Calculated properties

* Ir1 Li4 O4 (Pmmm, No. 47): r2SCAN mean atomic volume 11 Å^3/atom
* RbScZrO4 (P21/m): r²SCAN+rVV10 G 37 GPa, E-modulus 95 GPa
* actinium nitride (Pnma, No. 62): HSE06 calculated bandgap energy 0.8 eV
* Fe5F12 (Cmmm): r²SCAN+U calculated bandgap energy 0.8 eV